Calculated properties

- amorphous In-Zn mixed oxide with a molar In-to-Zn ratio of 2:1, O atom (bonded to 3 In at 2.08 to 2.18 Å), sample 8, generated by quenching, no defect introduced: LAK on r2SCAN geometries (remark: such values missed their lab check; a learned potential made the glass) quadrupole coupling C_Q of ¹⁷O 2.83 MHz
- restructured clean m-ZrO2(001) after adsorption of 2.8 HF molecules per nm², reaction HF(g) → HF(surface, split or whole), A = 1.07 nm² per surface cell: HSE06//r2SCAN+rVV10 (remark: not checked against measurements; a rebuilt layer, which a real surface needn't reach) mean reaction energy (from zero up to this coverage) -2.09 eV, mean reaction energy (from 0.9 per nm² up to this coverage) -1.96 eV
- reaction Al(C2H5)3* → Al(C2H5)2* + C2H5* on Al/Cu-terminated θ-CuAl2(101): rev-vdW-DF2 (remark: this method missed its lab check; it probably has a faster way to split; no saddle, as the path falls straight to the products) energy of the proposed path's top above the adsorbed reactant 0.06 eV, energy of the proposed path's top relative to the gas-phase reactant -1.10 eV
- 4H-carborundum (space group P63mc), Mo in an interstitial position, 4H polytype, charge +2, spin 1, about Cs symmetry, nucleus: Mo with 6 C at 2.13 to 2.30 Å and 6 Si at 2.20 to 2.57 Å, part of the defect and with the most spin: DD-PBE0 on HSE06 geometries (remark: the ground state is unsure) net spin on the atom (in its Voronoi cell) 1.036 electrons
- 1L-SiTe in the SnS-type phase, in a form that is relaxed from a start with the two planes slid opposite ways, and the metals close together between the chalcogens, on the polar form's lattice: r2SCAN+rVV10 (remark: not checked against measurements; the gap closes away from the polar form, so it's sensitive to the k-mesh; the gap closes, so it's sensitive to the k-mesh) energy relative to the polar form -595.45 meV per 4-atom cell
- oxygen vacancy near the a-Y2O3/a-SiO2 interface, d = 5.6 Å from interface 1 into a-SiO2, local coordination 2 × Si, E_F = E_V (a-Y2O3), μ ref. O2 molecule: r2SCAN (remark: one site in one model; includes a wider rearrangement of the stack; not checked against measurements) formation energy (charge +1) 5.27 eV
- amorphous Ga2O3, Ga atom (bonded to 4 O at 1.82 to 1.87 Å) (the lower in coupling of 2 such), defect-free, quenched sample 5: LAK on r2SCAN geometries (remark: such values missed their lab check; a learned potential made the glass) quadrupole coupling C_Q of ⁷¹Ga 7.6 MHz
- otherwise pristine AlN(10-10) surface, reaction N2H4(g) + H* → N2H3* + H2(g) (exchange with a surface group; the molecule's H atom bonds to the surface group's H atom, and the rest of the molecule stays on the surface) at a surface Al atom, lateral cell size 1.23 nm²: RPBE//r2SCAN+rVV10 (remark: not checked against measurements; a higher saddle may lie on the way; the barrier may be largely the molecule's release from another site; the saddle covers only a later part of the step; the saddle covers only part of the step; the saddle may be that of another motion) reverse barrier (from the adsorbed products) 0.04 eV
- gaseous Cr(acac), name: (acetylacetonato)chromium: CCSD(T)//ωB97X-D3(BJ) (remark: not checked against measurements) vertical ionization energy 6.07 eV, adiabatic ionization energy 5.46 eV, vertical electron affinity 0.37 eV, adiabatic electron affinity 0.56 eV, anion vertical detachment energy 0.82 eV
- amorphous Si3N4 with surface concentrations [F] = 4.3 nm⁻² and [NH] = 4.3 nm⁻², etch step (*N)2(*NH)SiF + HF(g) → (*N)2SiF2···*NH2 (HF adding across the Si-N back bond (to *NH)), reactive Si (initial bond lengths to F, N, N, N of 1.59, 1.69, 1.80, 1.84 Å), 1.16 nm² supercell: HSE06-D3(BJ)//r2SCAN+rVV10 (remark: not checked against measurements; its edge-sharing tetrahedra may be unusually reactive; one patch of a glass that a learned potential made; one site of one small amorphous model; other bonds change too; the surface is metastable, as it has a lower form) reaction energy (from the separated reactants to the product) -2.69 eV
- In-doped rutile TiO2 with 2 In replacing Ti and 1 O vacancy per 16 formula units, energetically most favorable arrangement found, stress-free (P1), referred to the ideal rutile cell with a ≤ b: PBEsol (remark: the same calculation in PBEsol on the r2SCAN+rVV10 structure missed its lab check; the rutile cell can't hold a distortion that may lower it) optical permittivity along a 6.24, optical permittivity along b 6.23, optical permittivity along c 7.35
- (10-14)-oriented MgCl2 surface, reaction Mg* + 2 Cl* + 2 Hdmae(g) → Mg vacancy + Mg(dmae)2(g) + 2 HCl(g) (dmae = 2-dimethylaminoethoxide) at a top Mg atom (originally bonded to 5 Cl), A = 1.56 nm² per surface cell: RPBE//r2SCAN+rVV10 (remark: r2SCAN+rVV10 missed its lab check on which materials etch) overall reaction energy per atom removed 2.70 eV
- alpha-aluminum(III) oxide (space group R-3c), complex formed by a La substitutional on Al and a C substitutional on Al, charge 0, spin 1/2, about C1 symmetry, nucleus: La with 10 O at 2.11 to 2.97 Å, part of the defect, 3.17 Å from the atom with the most spin: DD-PBE0 on HSE06 geometries (remark: the isotropic part lacks core polarization) isotropic ¹³⁹La hyperfine coupling a 3.60 MHz, axial ¹³⁹La hyperfine coupling b (A∥ = a + 2b) 1.59 MHz
- adsorbate-free TiN(100), etch step *NH2 + *NH → *N + NH3(g) (NH3 forming from NH2 and a neighbouring NH; once the site has reacted with 3 HCl), A = 1.16 nm² per surface cell: rev-vdW-DF2//r2SCAN+rVV10 (remark: not checked against measurements; a higher saddle may lie on the way; the initial surface may have a lower form; the reference surface relaxed to a lower form; the saddle covers only a later part of the step) activation barrier 0.33 eV
- bare β-Mo2N(001), ordered monolayer of the phosphonic acid C4H11O3P (R-PO(OH)2 → RPO3H* + ½ H2, R = butyl), 3.69 molecules per nm², 2 per cell: rev-vdW-DF2 (remark: this kind of calculation missed its lab check; r2SCAN+rVV10's magnetism here may be an artefact; such tilts were far too large; protons moved, so the layer isn't quite the equation's product) mean tilt of the tails from the surface normal 59 degrees
- regular O atom near the interface of SiO2 on 4H-SiC(1-100), 2.0 Å into the amorphous SiO2 from interface 1, total charge +1, reaction: among the atoms of H in a bond of the channel, a step that breaks C-H and forms O-H: HISS + transition-state theory with a kT/h prefactor (remark: one path at one site in one model; a more direct path may be much lower; not checked against measurements) log10 of the zero-point-corrected forward rate per second (at 125 °C) -8.8, log10 of the zero-point-corrected forward rate per second (at 400 °C) 0.3